Computed values

V_O near the orthorhombic HfO<sub>2</sub>(100)/amorphous SiO<sub>2</sub> interface, 5.0 Å into the amorphous SiO2 from interface 1, total charge +1, reaction: Si-H-Si → Si-Si + H on a nearby anion | r²SCAN + harmonic transition-state theory (remark: one path at one site in one model; may include a change elsewhere in the stack; the end differs between HSE06 and r2SCAN; only H's modes are counted; no tunnelling; not checked against measurements) | ratio of reverse rate constants for H and D, k<sub>r</sub>(H)/k<sub>r</sub>(D), at 125 °C 3.9 | ratio of reverse rate constants for H and D, k<sub>r</sub>(H)/k<sub>r</sub>(D), at 400 °C 2.4
near-interface Si dangling bond (back bonds: 2 Si, 1 O) in HfSiO<sub>4</sub> on Si(001), 0.7 Å into the Si from interface 1, the upper (001) face of Si against HfSiO4, total charge +1, reaction: Si-H + H on an anion → bare Si + H2 | r²SCAN + harmonic transition-state theory (remark: one path at one site in one model; only H's modes are counted, with one too many at the saddle; no tunnelling; the same calculation in HSE06 missed its lab check) | ratio of reverse rate constants for H and D, k<sub>r</sub>(H)/k<sub>r</sub>(D), at 125 °C 1.0 | ratio of reverse rate constants for H and D, k<sub>r</sub>(H)/k<sub>r</sub>(D), at 400 °C 1.1